Computed values

Within DFT (r2SCAN), a cobalt atom occupying a ruthenium lattice site in RuSi in Pm-3m (remark: not checked against measurements; it's magnetic in only some functionals) is found to have a ΔEf relative to the most stable Co site (Ru-rich limit set by E_f = 0 for a native defect) of 0.00 eV, a ΔEf relative to the most stable Co site (Si-rich limit set by E_f = 0 for a native defect) of 0.00 eV and a formation energy above that of the most favorable Co site, for chemical potentials at the middle of their allowed range of 0.00 eV.